Relaxed structures from a DFT study of the aqueous cleavage of the Si-N bond of Si(NHSiH3)(OH)2-NHSiH3 (a cluster model of silicon nitride) by HO2⁻ (keeping its O-O bond); 3 further explicit waters

They can include metastable forms and fragments. Learned potentials proposed many of the starting structures.

The reactants' complex (17 H, 2 N, 7 O and 3 Si atoms, charge -1, singlet), relaxed in B3LYP-D4 in a continuum of water:
29
pbc="F F F"
O 1.451 -0.363 1.254
Si 0.66 -0.381 -0.214
O -0.657 -1.293 -0.116
N 0.377 1.294 -0.555
Si 0.727 2.65 0.448
N 1.739 -0.919 -1.45
Si 2.703 0.075 -2.479
O -0.506 -1.249 3.037
O -1.146 -2.263 2.228
O -2.89 0.084 0.2
O -2.273 0.745 2.759
O -1.311 -2.849 -2.163
H 0.876 -0.634 2.005
H -1.166 -0.495 3.011
H -0.128 1.507 -1.416
H 2.175 2.761 0.766
H 0.005 2.62 1.751
H 0.309 3.878 -0.278
H 1.846 -1.927 -1.573
H 3.532 1.046 -1.718
H 1.899 0.867 -3.449
H 3.609 -0.812 -3.255
H -0.956 -1.933 1.278
H -2.041 -0.426 0.019
H -2.869 0.835 -0.412
H -2.541 0.584 1.815
H -1.761 1.568 2.735
H -1.043 -2.256 -1.4
H -0.621 -2.714 -2.829

The products' complex (17 H, 2 N, 7 O and 3 Si atoms, charge -1, singlet), relaxed in B3LYP-D4 in a continuum of water:
29
pbc="F F F"
O -1.383 1.221 0.042
Si 0.229 1.245 -0.283
O 1.154 0.461 0.748
N 0.427 0.782 -1.927
Si -0.772 0.679 -3.169
N -2.195 -1.239 1.006
Si -1.947 -2.5 -0.167
O 0.564 3.51 1.001
O 0.648 2.9 -0.322
O 0.212 -0.887 2.835
O 2.37 -1.771 -0.058
O 2.695 2.166 2.014
H -1.748 0.348 0.371
H 1.41 3.197 1.426
H 1.374 0.528 -2.211
H -0.078 0.412 -4.454
H -1.547 1.942 -3.293
H -1.755 -0.411 -2.932
H -1.518 -1.225 1.782
H -2.004 -3.88 0.392
H -2.998 -2.375 -1.205
H -0.607 -2.306 -0.77
H -3.139 -1.172 1.392
H 0.741 -1.697 2.858
H 0.568 -0.374 2.051
H 2.206 1.42 1.547
H 1.906 -0.932 0.225
H 1.663 -2.321 -0.426
H 3.525 2.278 1.526

An intermediate (17 H, 2 N, 7 O and 3 Si atoms, charge -1, singlet), relaxed in B3LYP-D4 in a continuum of water:
29
pbc="F F F"
O 0.697 -1.42 -0.626
Si 0.681 0.187 -0.088
O 1.385 -0.224 1.464
N 1.977 1.243 -0.581
Si 2.276 1.842 -2.169
N -0.789 0.78 0.672
Si -1.847 1.913 -0.098
O -0.084 0.748 -1.74
O -0.755 -0.268 -2.518
O -0.333 -3.347 1.052
O -2.558 -1.587 0.703
O 0.128 -1.721 3.305
H 0.218 -1.508 -1.47
H 2.257 -0.637 1.396
H 2.668 1.482 0.128
H 1.385 2.939 -2.634
H 3.648 2.434 -2.125
H 2.311 0.799 -3.227
H -0.767 0.835 1.691
H -1.199 3.132 -0.647
H -2.68 1.296 -1.166
H -2.797 2.375 0.955
H -1.695 -0.13 -2.295
H -0.186 -2.931 1.93
H 0.101 -2.713 0.431
H -1.916 -2.32 0.814
H -1.978 -0.793 0.68
H -0.716 -1.294 3.516
H 0.566 -1.112 2.648

An intermediate (17 H, 2 N, 7 O and 3 Si atoms, charge -1, singlet), relaxed in B3LYP-D4 in a continuum of water:
29
pbc="F F F"
O 0.333 -0.314 -1.829
Si -0.532 -0.199 -0.402
O -0.603 -1.589 0.527
N -1.655 1.108 -0.153
Si -1.387 2.556 0.749
N -2.019 -1.173 -1.5
Si -1.729 -2.917 -1.793
O 1.943 0.077 0.727
O 0.628 0.695 0.545
O 2.971 1.995 2.224
O 2.952 0.682 -1.56
O 1.336 -1.626 2.554
H 1.226 0.091 -1.811
H 0.006 -1.623 1.297
H -2.577 1.053 -0.58
H -1.114 2.337 2.193
H -2.654 3.337 0.661
H -0.306 3.426 0.215
H -2.132 -0.663 -2.382
H -2.429 -3.286 -3.049
H -0.289 -3.185 -1.951
H -2.315 -3.676 -0.671
H -2.91 -1.064 -1.004
H 2.586 1.259 1.653
H 2.248 2.633 2.319
H 2.653 0.472 -0.608
H 3.014 1.648 -1.604
H 1.086 -1.127 3.345
H 1.67 -0.929 1.889

A reactant or product on its own (7 H, 1 N, 4 O and 2 Si atoms, singlet), relaxed in B3LYP-D4 in a continuum of water:
14
pbc="F F F"
O -2.394 -0.333 -0.515
O -1.902 -0.336 0.852
Si -0.219 -0.453 0.848
O 0.102 -0.503 2.448
O 0.237 -1.759 -0.019
N 0.593 0.851 0.142
Si 1.418 0.944 -1.387
H -2.727 0.58 -0.603
H -0.408 -1.087 3.03
H -0.278 -2.579 0.021
H 0.601 1.714 0.688
H 1.703 2.375 -1.645
H 0.575 0.395 -2.477
H 2.699 0.19 -1.382
